Computed values

According to B3LYP-D4/C-PCM, the fourth transition state in the aqueous oxidation of the Ge-Si bond of Ge(OH)F2-SiH3 (a cluster model of SiGe) by H2O2 (3 further explicit waters, etchant at 1 mol/L, multistep oxidation; at this point: 2 H transfers) has a Ge-Si distance (bond to the leaving group) of 5.326 Å and a magnitude of the imaginary frequency of 452 cm-1.